Simulation summary

crystal & case & theory & remark & doping-induced valence band edge shift (aligned at the host cores) [eV] & fraction of spectral weight preserved at the valence band edge [%] & percentage contribution of tin to the valence band maximum (VBM) [%] & E$_{C}$(doped) − E$_{C}$(undoped) with the host cores aligned [eV] & unfolded spectral weight of the conduction band minimum [%] & fraction of the conduction band edge state on tin [%] \\
\hline
BN in the cubic F-43m structure with 1.56% of the B atoms replaced by Sn (1.3×10²¹ cm⁻³) & periodic array of neutral dopants, at the undoped r2SCAN lattice, no spin-orbit coupling & LAK on r2SCAN geometries & not checked against measurements & -0.012 & 96 & 1.2 & -0.134 & 97 & 8.1 \\